PbGe7 in Pmm2 / PBE / crystal density 5.703 g/cc / mean nearest-neighbor separation 2.532 Å / lattice parameter a 4.161 Å / unit-cell edge length b 8.401 Å / cell parameter along the c axis 5.960 Å / mean Pb-site bond distance (CN = 4) 2.726 Å
Li5Cl4Br in I4/mmm, pressurized to 12 GPa / HSE03 / calculated electronic band gap 7.27 eV